Calculated properties

crystal; case; theory; remark; result
reaction 67/5 CuAl(s) + Cu(P(CH3)3)Cp(g) → 8/5 Cu9Al4(s) + 3/2 Al4C3(s) + AlP(s) + 7/2 CH4(g); -; RPBE//rev-vdW-DF2; this method missed its lab check, putting depositions too far uphill; "electronic energy of reaction -3.46 eV; ΔG at 200 °C with each gas at 1 bar -4.85 eV; ΔG at 300 °C with each gas at 1 bar -5.08 eV; ΔG at 400 °C with each gas at 1 bar -5.31 eV"
interstitial La in a bond-switching model of normal-density amorphous SiO2; total charge +2, EF halfway between the band edges, sample mean over cells with the metal at each cell's lowest-energy site; r2SCAN+rVV10 on r2SCAN geometries; "not checked against measurements; the glass is a bond-switching model"; "solution energy relative to bulk La -1.05 eV; formation energy with μ_La set to the energy of an isolated La atom -5.27 eV"